DFT results

Within r2SCAN+rVV10, a shorted capacitor of polar (Pca21) Hf0.5Zr0.5O2 (001) on Ti-ended TiN(111) and under Au(111) (8 cation planes thick, ordered alloy, rock-salt TiN and fcc Au strained to fit the film, abrupt single-domain model, polarization counted from cubic fluorite, polarized away from the top interface, at the interface that the polarization points toward) (remark: not checked against measurements; the film became distorted at an interface; the film reconstructed here) is found to have an interlayer spacing between the last cation layer of the film and the first electrode layer of 2.66 Å, an out-of-plane buckling of the electrode's atomic layer adjacent to the film of 0.16 Å, a net charge of the nearer electrode half by Bader partitioning, normalised to interface area of 5.98 e/nm², a Bader atomic charge averaged over the film's outermost O atoms of -1.42 e and a maximum vertical offset Δz of the film's O from its outermost cations (positive toward the electrode) of 1.57 Å.
Within r2SCAN+rVV10, the short-circuited Ru(0001)/Pca2_1-ZrO2(111)/Ru(0001) heterostructure (6 cation planes thick, hcp Ru strained to fit the film, abrupt single-domain model, polarization counted from cubic fluorite, with 1 O removed for each outermost cation at its top interface, polarized toward the top interface, at the interface that the polarization points toward) (remark: not checked against measurements) is found to have an interlayer spacing between the last cation layer of the film and the first electrode layer of 2.31 Å, an out-of-plane buckling of the electrode's atomic layer adjacent to the film of 0.21 Å and a net charge of the nearer electrode half by Bader partitioning, normalised to interface area of -6.56 e/nm².
Within r2SCAN+rVV10, the short-circuited W(110)/Pca2_1-Hf0.5Zr0.5O2(001)/W(110) heterostructure (8 cation planes thick, ordered alloy, bcc W strained to fit the film, single domain, polarization counted from cubic fluorite, with Ge in place of all the outermost cations at its top interface, polarized away from the top interface, at the interface that the polarization points away from) (remark: not checked against measurements; an interface reacted; the film reconstructed here) is found to have an interlayer spacing between the last cation layer of the film and the first electrode layer of 2.54 Å, an out-of-plane buckling of the electrode's atomic layer adjacent to the film of 0.41 Å, a net charge of the nearer electrode half by Bader partitioning, normalised to interface area of 7.44 e/nm², a Bader atomic charge averaged over the film's outermost O atoms of -1.09 e and a maximum vertical offset Δz of the film's O from its outermost cations (positive toward the electrode) of 1.37 Å.
Within r2SCAN+rVV10, wurtzite Al0.67Sc0.33N(0001) grown on Pt(111) and capped with W(110), under short-circuit conditions (8 cation planes thick, ordered alloy with zigzag chains of the rarer cation, fcc Pt and bcc W strained to fit the film, abrupt single-domain model, polarized away from the top interface, at the interface that the polarization points away from) (remark: not checked against measurements; an electrode reconstructed) is found to have an interlayer spacing between the last cation layer of the film and the first electrode layer of 2.58 Å, an out-of-plane buckling of the electrode's atomic layer adjacent to the film of 0.26 Å, a net charge of the nearer electrode half by Bader partitioning, normalised to interface area of 3.42 e/nm², a Bader atomic charge averaged over the film's outermost N atoms of -2.00 e and a maximum vertical offset Δz of the film's N from its outermost cations (positive toward the electrode) of 0.92 Å.